First-principles data

HISS gives Ta2Ru (Fmmm, No. 69) a mean atomic volume of 16.3 Å^3/atom.
hybrid DFT (HSE06) gives Y4GePTe2 (P2/m) a polycrystalline shear wave velocity of 2.899 km/s and a θD from elastic constants of 320.4 K.
DFT-PBEsol predicts that MgCu2GeSeTe3 (Cm, No. 8) has a lowest optical phonon frequency at Γ (imaginary shown as negative) of 43.46 cm^-1.
PET-OMat-S (machine-learned potential) predicts that Ti3Zn2Ga (P-3m1) (remark: without LO-TO splitting) has a highest optical phonon frequency at Γ of 269 cm^-1.
PET-OMat-S (machine-learned potential) gives Hf4Ga3Si5 (Cm, No. 8) a lowest optical phonon frequency at Γ (imaginary shown as negative) of 85.46 cm^-1.
DFT (r2SCAN) gives MnIr2 (Cmmm, No. 65) a crystal density of 17.50 g/cm^3, an average nearest-neighbor distance of 2.661 Å, a lattice constant a of 3.830 Å, a b of 11.62 Å, a c-axis lattice parameter of 3.749 Å and a mean distance between the manganese site and the 12 closest atoms of 2.708 Å.
DFT-PBEsol gives SnGe2Si2 (R3m) a lowest optical phonon frequency at Γ (imaginary shown as negative) of 42.67 cm^-1, a κl,avg (300 K) of 34.49 W m⁻¹ K⁻¹, a phonon thermal conductivity perpendicular to the c-axis at 300 K of 39.00 W m⁻¹ K⁻¹, a κph ∥ c at 300 K of 25.48 W m⁻¹ K⁻¹ and an average κL at 300 K (isotopically pure) of 40.58 W m⁻¹ K⁻¹.
r2SCAN0 predicts that Cu4SeO (P-43m) has a mean atomic volume of 17.5 Å^3/atom.
PET-OMat-S (machine-learned potential) predicts that Mg2Zn3CdS2Se4 (P1, No. 1) has a lowest optical phonon frequency at Γ (imaginary shown as negative) of 51.34 cm^-1.
SCAN0 predicts that AlBN2 (R3m) (at 6 GPa) has a theoretical minimum direct band gap of 6.528 eV.
PET-OMAD-S (machine-learned potential) predicts that ZrGaZn2 (I4/mmm, No. 139) (on the lattice of ZrGaAl2) (remark: without LO-TO splitting) has a highest optical phonon frequency at Γ of 237 cm^-1.
SCAN+rVV10 gives LiBeP (R-3m, No. 166) (remark: doubtful: the cell isn't fully relaxed) a direction-averaged hole mass mh (harmonic mean) of 0.340 m₀.
M06-SX gives PdO2 (P63mc) a theoretical Eg of 3.08 eV.
DFT (LDA) predicts that TiNb2Mo2N5 (P3m1, No. 156) has a density of electronic states g(E) within roughly 0.2 eV on either side of the Fermi level of 0.406 states/eV per atom.
hybrid DFT (HSE06) gives TaIrRhIn (I-4m2) a formation enthalpy of -0.65 eV/atom.
DFT (r2SCAN) predicts that L12 CrNi3 (+2% uniaxial strain along [001]) has a lowest optical phonon frequency at Γ (imaginary shown as negative) of 211.6 cm^-1.
AM05 predicts that Li2BaCaBi2 (P-3m1, No. 164) has a formation enthalpy of -0.84 eV/atom.
PET-OMAD-S (machine-learned potential) gives HfZnIn2 (P4/mmm, No. 123) (remark: without LO-TO splitting) a highest optical phonon frequency at Γ of 173 cm^-1.
DFT (LDA) gives CaZnAsI (R-3m, No. 166) an effective mass of electrons of 0.12 m₀.
Experiment gives CaF2 (Fm-3m) a band gap of 12.0 eV (298 K). DFT (LDA) predicts that CaF2 (Fm-3m, No. 225) has a theoretical Eg of 6.99 eV.
DFT (r2SCAN) predicts that Y2HfC3 (I4/mmm, No. 139) has a formation enthalpy of -0.42 eV/atom.
DFT (r2SCAN) predicts that Na2AcYS4 (P2/m, No. 10) (at 4.5 GPa) (remark: without LO-TO splitting) has a highest optical phonon frequency at Γ of 296 cm^-1.
DFT-PBEsol predicts that chalcopyrite ZnSnN2 (+1% biaxial strain in the (001) plane) (remark: without LO-TO splitting) has a highest optical phonon frequency at Γ of 633 cm^-1.
rVV10 gives Ta6Te3S (Amm2, No. 38) (-3% uniaxial strain along [010]) a density of electronic states g(E) within roughly 0.2 eV on either side of the Fermi level of 0.636 states/eV per atom and an axial stress under uniaxial loading (tensile positive) of -5.842 GPa.